DFT results

Calculations on a lanthanum–tantalum defect pair (La_Hf–Ta_Hf) in monoclinic hafnium oxide (space group P21/c) (charge +1, spin 1/2, about C1 symmetry, nucleus: Ta with 7 O at 1.89 to 2.23 Å, part of the defect, 3.91 Å from the atom with the most spin) with r²SCAN on HSE06 geometries yield a net spin within the atom's Voronoi cell of 0.000 electrons.